r2SCAN gives Be2Sn2AsP3 in C2 an As-site Vzz of -20.3 ×10²¹ V/m², an As quadrupolar asymmetry parameter ηQ of 0.39, an abs(CQ) for As of 153 MHz and a highest NQR transition frequency for As of 78.4 MHz.
r2SCAN predicts that NaBiGeO₄ in Pnma has a Na-site Vzz of 1.01 ×10²¹ V/m², a Na quadrupolar asymmetry parameter ηQ of 0.47, an abs(CQ) for Na of 2.53 MHz, a highest NQR transition frequency for Na of 1.31 MHz, a Bi-site Vzz of 14.1 ×10²¹ V/m² and a Bi quadrupolar asymmetry parameter ηQ of 0.60.